DFT results

PtCuSc$_{3}$ in P2/m (1 + 1 superlattice) was studied in DFT (LDA), where its density of states within about 0.4 eV of the Fermi level equals 0.963 states/eV per atom.
Within DFT-HSE06, Zn$_{2}$Sc$_{3}$Y$_{3}$N$_{2}$ in R-3m (2 + 2 superlattice) is found to have a density of states within about 0.4 eV of the Fermi level of 0.462 states/eV per atom.
tetragonal Al3BiTe2 in I4/mmm, tetragonal was studied in DFT-r2SCAN, where its density of states within about 0.4 eV of the Fermi level equals 0.307 states/eV per atom.
Al$_{2}$PtCuCo in Pmn2$_{1}$ (2 + 2 superlattice) was studied in DFT-r2SCAN, where its density of states within about 0.4 eV of the Fermi level equals 0.490 states/eV per atom.
Al$_{3}$CuNiCo in Pmma (2 + 2 superlattice) was studied in DFT-r2SCAN, where its density of states within about 0.4 eV of the Fermi level equals 0.346 states/eV per atom, its spin polarisation near the Fermi level equals -1.38 % and its largest spin moment on one atom equals 0.721 μB.
MoPtSi in Pnma was studied in DFT-r2SCAN, where its density of states within about 0.4 eV of the Fermi level equals 0.577 states/eV per atom.
Cu$_{2}$TlScO$_{4}$ in P-3m1 (1 + 1 superlattice) was studied in DFT (LDA), where its density of states within about 0.4 eV of the Fermi level equals 0.506 states/eV per atom.
Within optB88-vdW, Ca3MgN in Pm-3m is found to have a density of states within about 0.4 eV of the Fermi level of 0.700 states/eV per atom.
La2VWN4 in P4/mmm (1 + 1 superlattice) was studied in MGGAC, where its density of states within about 0.4 eV of the Fermi level equals 0.346 states/eV per atom.
Within DFT-PBEsol, ordered Hf$_{0.5}$Zr$_{0.5}$NiAuSi$_{2}$ in P-4m2 (2 + 2 superlattice) is found to have a density of states within about 0.4 eV of the Fermi level of 0.374 states/eV per atom.
Within HISS, FeCu$_{3}$Se$_{4}$ in P-43m is found to have a density of states within about 0.4 eV of the Fermi level of 0.337 states/eV per atom, a spin polarisation near the Fermi level of 81.21 % and a largest spin moment on one atom of 3.632 μB.
GaNiAu$_{2}$ in I4/mmm was studied in rMGGAC, where its density of states within about 0.4 eV of the Fermi level equals 0.485 states/eV per atom.